Calculated properties

Task: estimate the r²SCAN+rVV10 result for the reaction Se-Se + HF → Se-F + H-Se of one molecule with one Se-Se bond in a-As2Se3 (at one 2.35 Å bond picked for a low transition state, for a low product and as typical, with the attacked Se bonded to 1 Se and 1 As, and the leaving Se to 1 Se and 1 As at an angle of 101° to the bond) (remark: a learned potential made the glass; the highest of 2 saddles; the attacked bond doesn't fully break).
Answer: theoretical HOMO–LUMO gap of the transition-state cell at Γ 1.21 eV

Task: estimate the PBE0-D3(BJ) on r²SCAN+rVV10 geometries result for the reaction Ge-Se + CH3OH → Ge-OCH3 + H-Se of one molecule with one Ge-Se bond in a-GeSe (at one 2.58 Å bond picked as typical, with the attacked Ge bonded to 2 Se and 1 Ge, and the leaving Se to 3 Ge at angles of 92° and 93° to the bond) (remark: a learned potential made the glass).
Answer: theoretical band gap at Γ of the host cell before the molecule is added 1.97 eV, theoretical Γ-point electronic gap of the cell in the initial state (molecule in place, not yet reacted) 1.93 eV, theoretical HOMO–LUMO gap of the transition-state cell at Γ 1.88 eV and theoretical band gap E_g of the simulation cell (Γ point, product) 1.83 eV

Q: What does PBE0-D3(BJ) on r²SCAN+rVV10 geometries give for the reaction Si-O + CH3OH → Si-OCH3 + H-O of one molecule with one Si-O bond in silicon oxycarbide (amorphous, 9 at% C, 0 at% H, model formula Si42C10O64) (scission of a representative 1.63 Å bond, with 4 O around the attacked silicon and 2 Si subtending 134° at the leaving oxygen) (remark: the glass is a bond-switching model)?
A: The theoretical band gap at Γ of the host cell before the molecule is added is 7.16 eV, the theoretical Γ-point electronic gap of the cell in the initial state (molecule in place, not yet reacted) is 6.58 eV, the theoretical HOMO–LUMO gap of the transition-state cell at Γ is 7.20 eV and the theoretical band gap E_g of the simulation cell (Γ point, product) is 6.86 eV.

Task: estimate the r²SCAN+rVV10 result for the reaction Ga-O + CH3OH → Ga-OCH3 + H-O of one molecule with one Ga-O bond in a-InGaZnO4 (one scissile bond of 1.84 Å selected for a low-lying transition state, with 4 O around the target Ga and 3 Ga around the leaving O, whose other bonds are at 114° and 152° to it) (remark: a learned potential made the glass).
Answer: theoretical band gap at Γ of the host cell before the molecule is added 1.43 eV and theoretical Γ-point electronic gap of the cell in the initial state (molecule in place, not yet reacted) 1.56 eV

Q: What does PBE0-D3(BJ) on r²SCAN+rVV10 geometries give for the reaction Si-O + NH3 → Si-NH2 + H-O of one molecule with one Si-O bond in borosilicate glass (Si30B8O72 model, Si:B = 15:4) (at one 1.63 Å bond picked for a low transition state and for a low product, with the attacked Si bonded to 4 O, and the leaving O to 1 B and 1 Si at an angle of 137° to the bond) (remark: the glass is a bond-switching model)?
A: The theoretical band gap at Γ of the host cell before the molecule is added is 8.28 eV, the theoretical Γ-point electronic gap of the cell in the initial state (molecule in place, not yet reacted) is 7.81 eV, the theoretical HOMO–LUMO gap of the transition-state cell at Γ is 6.97 eV and the theoretical band gap E_g of the simulation cell (Γ point, product) is 7.66 eV.

Task: estimate the PBE0-D3(BJ) on r²SCAN+rVV10 geometries result for the reaction Se-Se + HCl → Se-Cl + H-Se of one molecule with one Se-Se bond in amorphous GeSe2 (at one 2.35 Å bond picked as typical, with the attacked Se bonded to 1 Se and 1 Ge, and the leaving Se to 1 Se and 1 Ge at an angle of 96° to the bond) (remark: a learned potential made the glass; the highest of 2 saddles; the attacked bond doesn't fully break).
Answer: theoretical HOMO–LUMO gap of the transition-state cell at Γ 2.56 eV

Q: What does PBE0-D3(BJ) on r²SCAN+rVV10 geometries give for the reaction W-O + H2O → W-OH + H-O of one molecule with one W-O bond in a-WO3 (scission of a representative 1.83 Å bond, with 6 O around the attacked tungsten and 2 W subtending 112° at the leaving oxygen) (remark: a learned potential made the glass; its cells are open ones, with large voids)?
A: The theoretical band gap at Γ of the host cell before the molecule is added is 4.34 eV and the theoretical Γ-point electronic gap of the cell in the initial state (molecule in place, not yet reacted) is 4.31 eV.

Task: estimate the PBE0-D3(BJ) on r²SCAN+rVV10 geometries result for the reaction Si-N + H2S → Si-SH + H-N of one molecule with one Si-N bond in amorphous SiOCN with 11% H (modelled as Si40O40N18C10H14) (at one 1.75 Å bond picked for a low product, with the attacked Si bonded to 2 O and 2 N, and the leaving N to 3 Si at angles of 125° and 126° to the bond) (remark: the glass is a bond-switching model).
Answer: theoretical band gap at Γ of the host cell before the molecule is added 6.04 eV, theoretical Γ-point electronic gap of the cell in the initial state (molecule in place, not yet reacted) 6.03 eV, theoretical HOMO–LUMO gap of the transition-state cell at Γ 5.36 eV and theoretical band gap E_g of the simulation cell (Γ point, product) 6.12 eV

Q: What does PBE0-D3(BJ) on r²SCAN+rVV10 geometries give for the reaction Si-N + HBr → Si-Br + H-N of one molecule with one Si-N bond in amorphous SiBCN with 8 at.% H (Si28B24N54C8H10 model) (at one 1.66 Å bond picked as typical, with the attacked Si bonded to 3 N and 1 C, and the leaving N to 1 B and 1 Si at an angle of 144° to the bond) (remark: the glass is a bond-switching model; this glass's gap and easiest reactions may be those of defects; the molecule splits at another bond first; the attacked bond doesn't fully break)?
A: The theoretical band gap E_g of the simulation cell (Γ point, product) is 4.22 eV.

Task: estimate the PBE0-D3(BJ) on r²SCAN+rVV10 geometries result for the reaction Si-O + HCl → Si-Cl + H-O of one molecule with one Si-O bond in a-MgSiO3 (for one 1.63 Å Si–O bond chosen for a low-energy transition state, attacked Si bonded to 4 O, leaving O bonded to 1 Si and 2 Mg at 113° and 127° to that bond) (remark: a learned potential made the glass).
Answer: theoretical band gap at Γ of the host cell before the molecule is added 6.20 eV

Q: What does PBE0-D3(BJ) on r²SCAN+rVV10 geometries give for the reaction Ti-O + HCl → Ti-Cl + H-O of one molecule with one Ti-O bond in a-TiO2 (attack on the Ti of one TiO5 unit, at a 2.08 Å bond selected for a low-lying TS and product, leaving O shared by 2 Ti at an angle of 143°) (remark: a learned potential made the glass; the molecule falls apart with no barrier; the attacked bond doesn't fully break)?
A: The theoretical band gap E_g of the simulation cell (Γ point, product) is 4.63 eV.

Q: What does PBE0-D3(BJ) on r²SCAN+rVV10 geometries give for the reaction Si-CH3 + H2S → Si-SH + CH4 of one molecule with one Si-CH3 bond in methyl-terminated OSG (SiCOH) with Me/Si = 1.0 (Si22C22O33H66 cell) (one bond chosen for a low TS, 1.85 Å long, coordination 2 O + 2 C at the attacked Si and 3 H + 1 Si at the leaving C, angles to the bond at that C 111°, 111°, 113°) (remark: the glass is a bond-switching model)?
A: The theoretical band gap at Γ of the host cell before the molecule is added is 7.66 eV, the theoretical Γ-point electronic gap of the cell in the initial state (molecule in place, not yet reacted) is 7.08 eV, the theoretical HOMO–LUMO gap of the transition-state cell at Γ is 5.89 eV and the theoretical band gap E_g of the simulation cell (Γ point, product) is 6.92 eV.

Q: What does PBE0-D3(BJ) on r²SCAN+rVV10 geometries give for the reaction Sr-O + HF → Sr-F + H-O of one molecule with one Sr-O bond in amorphous SrTiO3 (at one 2.59 Å bond picked as typical, with the attacked Sr bonded to 7 O, and the leaving O to 1 Ti and 3 Sr at angles of 106°, 110° and 118° to the bond) (remark: a learned potential made the glass; the molecule falls apart with no barrier; the attacked bond doesn't fully break)?
A: The theoretical band gap E_g of the simulation cell (Γ point, product) is 5.38 eV.

Q: What does r²SCAN+rVV10 give for the reaction Si-O + H2S → Si-SH + H-O of one molecule with one Si-O bond in phosphosilicate glass with one P to eight Si (modelled as Si32P4O74) (at one 1.62 Å bond picked as typical, with the attacked Si bonded to 4 O, and the leaving O to 2 Si at an angle of 148° to the bond) (remark: the glass is a bond-switching model)?
A: The theoretical band gap at Γ of the host cell before the molecule is added is 5.77 eV, the theoretical Γ-point electronic gap of the cell in the initial state (molecule in place, not yet reacted) is 4.85 eV, the theoretical HOMO–LUMO gap of the transition-state cell at Γ is 5.07 eV and the theoretical band gap E_g of the simulation cell (Γ point, product) is 4.88 eV.

Task: estimate the PBE0-D3(BJ) on r²SCAN+rVV10 geometries result for the reaction Si-O + CH3OH → Si-OCH3 + H-O of one molecule with one Si-O bond in organosilicate glass (SiCOH) with 25% of its bridges as Si-CH2-Si (Si32C16O48H32 model) (for a single site chosen for its low-energy product, bond length 1.64 Å, the Si under attack bound to 3 O and 1 C and the departing O to 2 Si at 135° to that bond) (remark: the glass is a bond-switching model).
Answer: theoretical band gap at Γ of the host cell before the molecule is added 7.01 eV, theoretical Γ-point electronic gap of the cell in the initial state (molecule in place, not yet reacted) 7.07 eV, theoretical HOMO–LUMO gap of the transition-state cell at Γ 7.07 eV and theoretical band gap E_g of the simulation cell (Γ point, product) 7.05 eV

Task: estimate the PBE0-D3(BJ) on r²SCAN+rVV10 geometries result for the reaction Si-Si + CH3OH → Si-OCH3 + H-Si of one molecule with one Si-Si bond in hydrogenated amorphous silicon, with 10% H (modelled as H12Si108) (at one 2.43 Å bond picked for a low product, with the attacked Si bonded to 4 Si, and the leaving Si to 4 Si at angles of 62°, 91° and 119° to the bond) (remark: a learned potential made the glass).
Answer: theoretical band gap at Γ of the host cell before the molecule is added 2.23 eV, theoretical Γ-point electronic gap of the cell in the initial state (molecule in place, not yet reacted) 2.12 eV and theoretical band gap E_g of the simulation cell (Γ point, product) 2.26 eV

Q: What does PBE0-D3(BJ) on r²SCAN+rVV10 geometries give for the reaction S-S + HCl → S-Cl + H-S of one molecule with one S-S bond in a-GeS2 (representative site, S–S bond 2.06 Å, attacked S bound to 1 S and 1 Ge, leaving S bound to 1 S and 1 Ge at 94° to the bond) (remark: a learned potential made the glass)?
A: The theoretical band gap at Γ of the host cell before the molecule is added is 2.73 eV, the theoretical Γ-point electronic gap of the cell in the initial state (molecule in place, not yet reacted) is 2.73 eV, the theoretical HOMO–LUMO gap of the transition-state cell at Γ is 2.75 eV and the theoretical band gap E_g of the simulation cell (Γ point, product) is 2.71 eV.

Task: estimate the PBE0-D3(BJ) on r²SCAN+rVV10 geometries result for the reaction Ge-O + HCl → Ge-Cl + H-O of one molecule with one Ge-O bond in a-GeO2 (one bond selected for low E_product, r = 1.74 Å, θ(Ge–O–Ge) = 136°, nearest neighbors of attacked Ge: 4 O, of leaving O: 2 Ge) (remark: a learned potential made the glass; the attacked bond doesn't fully break).
Answer: theoretical HOMO–LUMO gap of the transition-state cell at Γ 5.14 eV and theoretical band gap E_g of the simulation cell (Γ point, product) 5.54 eV

Task: estimate the PBE0-D3(BJ) on r²SCAN+rVV10 geometries result for the reaction P-O + HBr → P-Br + H-O of one molecule with one P-O bond in BPSG (Si28B6P4O75 model, Si:B:P = 14:3:2) (at a 1.58 Å scissile bond chosen as representative, where the attacked phosphorus has 4 O ligands and the leaving oxygen binds 1 B and 1 P at 140° to the bond) (remark: the glass is a bond-switching model; the highest of 2 saddles).
Answer: theoretical HOMO–LUMO gap of the transition-state cell at Γ 5.69 eV

Task: estimate the PBE0-D3(BJ) on r²SCAN+rVV10 geometries result for the reaction Si-O + NH3 → Si-NH2 + H-O of one molecule with one Si-O bond in a-HfSiO4 (scission of a representative 1.62 Å bond, with 4 O around the attacked silicon and 2 Si subtending 138° at the leaving oxygen) (remark: a learned potential made the glass).
Answer: theoretical band gap at Γ of the host cell before the molecule is added 6.57 eV, theoretical Γ-point electronic gap of the cell in the initial state (molecule in place, not yet reacted) 6.59 eV, theoretical HOMO–LUMO gap of the transition-state cell at Γ 5.92 eV and theoretical band gap E_g of the simulation cell (Γ point, product) 6.88 eV

Task: estimate the PBE0-D3(BJ) on r²SCAN+rVV10 geometries result for the reaction Mg-O + HF → Mg-F + H-O of one molecule with one Mg-O bond in a-CaMgSi2O6 (at a representative 2.14 Å Mg–O bond, with the attacked Mg coordinated by 4 O, and the leaving O by 1 Si and 3 Mg at 88°, 116° and 133° to that bond) (remark: a learned potential made the glass; the molecule falls apart with no barrier).
Answer: theoretical band gap E_g of the simulation cell (Γ point, product) 6.59 eV

Task: estimate the PBE0-D3(BJ) on r²SCAN+rVV10 geometries result for the reaction Si-O + H2 → Si-H + H-O of one molecule with one Si-O bond in amorphous Al2SiO5 (at one 1.64 Å bond picked as typical, with the attacked Si bonded to 4 O, and the leaving O to 1 Si and 2 Al at angles of 128° and 132° to the bond) (remark: a learned potential made the glass).
Answer: theoretical band gap at Γ of the host cell before the molecule is added 6.51 eV, theoretical Γ-point electronic gap of the cell in the initial state (molecule in place, not yet reacted) 6.62 eV, theoretical HOMO–LUMO gap of the transition-state cell at Γ 6.61 eV and theoretical band gap E_g of the simulation cell (Γ point, product) 6.64 eV

Task: estimate the PBE0-D3(BJ) on r²SCAN+rVV10 geometries result for the reaction Al-N + HCl → Al-Cl + H-N of one molecule with one Al-N bond in a-Al3O3N (local environment of one typical 1.97 Å bond: 3 O and 2 N around the attacked Al, 4 Al around the leaving N, whose remaining bonds make 88°, 98° and 124° with that bond) (remark: a learned potential made the glass).
Answer: theoretical band gap at Γ of the host cell before the molecule is added 5.61 eV

Task: estimate the PBE0-D3(BJ) on r²SCAN+rVV10 geometries result for the reaction Si-H + HBr → Si-Br + H2 of one molecule with one Si-H bond in hydrogenated amorphous silicon carbon nitride (SiCN:H) with 21 at.% H (model composition Si46N32C26H28) (one bond (1.5 Å) selected as representative, nearest neighbors of the attacked Si: H 1.50 Å, C 1.82 Å, C 1.84 Å, C 1.88 Å, leaving H bonded to 1 Si) (remark: the glass is a bond-switching model; this glass's gap and easiest reactions may be those of defects).
Answer: theoretical band gap at Γ of the host cell before the molecule is added 3.17 eV, theoretical Γ-point electronic gap of the cell in the initial state (molecule in place, not yet reacted) 2.76 eV, theoretical HOMO–LUMO gap of the transition-state cell at Γ 2.70 eV and theoretical band gap E_g of the simulation cell (Γ point, product) 3.08 eV

Task: estimate the PBE0-D3(BJ) on r²SCAN+rVV10 geometries result for the reaction La-O + H2O → La-OH + H-O of one molecule with one La-O bond in a-La2O3 (reaction at one typical 2.34 Å bond, where the attacked La has 7 O ligands and the departing O binds 4 La at 96°, 102° and 102° to that bond) (remark: a learned potential made the glass; the attacked bond doesn't fully break).
Answer: theoretical HOMO–LUMO gap of the transition-state cell at Γ 5.69 eV

Task: estimate the PBE0-D3(BJ) on r²SCAN+rVV10 geometries result for the reaction Y-O + NH3 → Y-NH2 + H-O of one molecule with one Y-O bond in a-Y2O3 (at a 2.33 Å bond chosen for low product energy, attacked Y: 7 O, leaving O: 4 Y at 103°, 132° and 139° to the bond) (remark: a learned potential made the glass).
Answer: theoretical band gap at Γ of the host cell before the molecule is added 6.05 eV, theoretical Γ-point electronic gap of the cell in the initial state (molecule in place, not yet reacted) 5.97 eV, theoretical HOMO–LUMO gap of the transition-state cell at Γ 5.92 eV and theoretical band gap E_g of the simulation cell (Γ point, product) 6.04 eV

Task: estimate the r²SCAN+rVV10 result for the reaction In-O + HCl → In-Cl + H-O of one molecule with one In-O bond in a-In2O3 (single 2.21 Å bond chosen for low E_TS, 5 O around the attacked In and 4 In around the leaving O, whose other bonds make 91°, 97° and 155° with this one) (remark: a learned potential made the glass; the molecule falls apart with no barrier).
Answer: theoretical band gap E_g of the simulation cell (Γ point, product) 1.23 eV

Task: estimate the r²SCAN+rVV10 result for the reaction Si-O + H2S → Si-SH + H-O of one molecule with one Si-O bond in a-La2Si2O7 (for one 1.65 Å Si–O bond chosen for a low-energy transition state, attacked Si bonded to 4 O, leaving O bonded to 1 Si and 2 La at 96° and 108° to that bond) (remark: a learned potential made the glass).
Answer: theoretical band gap at Γ of the host cell before the molecule is added 4.90 eV

Q: What does r²SCAN+rVV10 give for the reaction Si-N + H2 → Si-H + H-N of one molecule with one Si-N bond in a-Hf2Si2O5N2 (one site chosen for a low TS energy: bond length 1.71 Å, Si under attack bound to 2 O and 2 N, departing N bound to 1 Si and 3 Hf at 84°, 123° and 134° from the bond) (remark: a learned potential made the glass)?
A: The theoretical band gap at Γ of the host cell before the molecule is added is 3.14 eV and the theoretical Γ-point electronic gap of the cell in the initial state (molecule in place, not yet reacted) is 3.19 eV.

Q: What does r²SCAN+rVV10 give for the reaction Si-CH3 + CH3OH → Si-OCH3 + CH4 of one molecule with one Si-CH3 bond in hydrogenated a-SiC containing 42 atom % H (Si40C44H60 supercell) (at a representative 1.89 Å Si–C bond, with the attacked Si coordinated by 4 C, and the leaving C by 3 H and 1 Si at 111°, 111° and 112° to that bond) (remark: the glass is a bond-switching model)?
A: The theoretical band gap at Γ of the host cell before the molecule is added is 3.24 eV, the theoretical Γ-point electronic gap of the cell in the initial state (molecule in place, not yet reacted) is 3.24 eV, the theoretical HOMO–LUMO gap of the transition-state cell at Γ is 3.23 eV and the theoretical band gap E_g of the simulation cell (Γ point, product) is 3.24 eV.

Task: estimate the PBE0-D3(BJ) on r²SCAN+rVV10 geometries result for the reaction Si-O + H2 → Si-H + H-O of one molecule with one Si-O bond in a-Si4O5N2 (single typical site: bond length 1.62 Å, Si under attack with 3 O and 1 N neighbors, departing O with 2 Si neighbors and a bond angle of 124°) (remark: a learned potential made the glass).
Answer: theoretical band gap at Γ of the host cell before the molecule is added 6.73 eV and theoretical Γ-point electronic gap of the cell in the initial state (molecule in place, not yet reacted) 6.76 eV

Q: What does r²SCAN+rVV10 give for the reaction Zn-O + CH3OH → Zn-OCH3 + H-O of one molecule with one Zn-O bond in a-Zn2SiO4 (single representative site, r(Zn–O) = 1.97 Å, 4 O on the attacked Zn, 1 Si + 2 Zn on the leaving O, angles to the bond 117°/130°) (remark: a learned potential made the glass)?
A: The theoretical band gap at Γ of the host cell before the molecule is added is 2.74 eV, the theoretical Γ-point electronic gap of the cell in the initial state (molecule in place, not yet reacted) is 2.66 eV and the theoretical band gap E_g of the simulation cell (Γ point, product) is 2.58 eV.